Simulation summary

According to MACE-MPA-0 (machine-learned potential), FeTi4 (No. 87) (ε_biax = +1.6% in the (001) plane, all other strains zero) (remark: without LO-TO splitting) has a highest phonon wavenumber at q = 0 (without LO–TO splitting) of 217 1/cm.
According to DFT-PBEsol, MoVO5 (No. 85) (remark: doubtful: it includes the strain energy of another functional's geometry) has an enthalpy of formation of -2.11 eV/atom.